Calculated properties

[r²SCAN+rVV10] orthorhombic C₅H₄BrNO (Pna2₁, #33): zz component of the O electric-field-gradient tensor in its principal axis system = 14.5 ×10²¹ V/m², quadrupole asymmetry parameter for oxygen = 0.43, O NQCC (absolute value) = 8.96 MHz, max. NQR freq. (O) = 2.60 MHz, zz component of the N electric-field-gradient tensor in its principal axis system = -7.99 ×10²¹ V/m², quadrupole asymmetry parameter for nitrogen = 0.07
[r2SCAN] tetragonal yttrium silver fluoride YAgF₄ (I4₁md, #109): mean Ag Bader volume = 21.7 Å^3, mean Y Bader volume = 12.7 Å^3, mean F Bader volume = 16.9 Å^3